First-principles data

According to r²SCAN, HoCu4In (space group F-43m) has a threshold photon energy ħω_ib for interband absorption of 0.64 eV, a −ε′/ε″ (633 nm) of 0.53, a fraction of incident sunlight absorbed by an opaque specimen of 33 %, a luminous transmittance T_lum for a 10 nm thin film of 14 % and an average imaginary part of the interband relative permittivity (800–2500 nm) of 37.